First-principles data

| Formula | Functional | Remark | Result |
|---|---|---|---|
| HfGe2/AlN(000-1) contact | r2SCAN with HSE06 band edges | this method failed its lab check | electron barrier 2.97 eV; hole barrier 2.64 eV |
| F-43m AlP(100) on Aem2 Bi2TeO5(100) | r2SCAN+rVV10 | - | work of separation 1.24 J/m²; shortest distance across 1.79 Å; interface dipole 1.91 eV |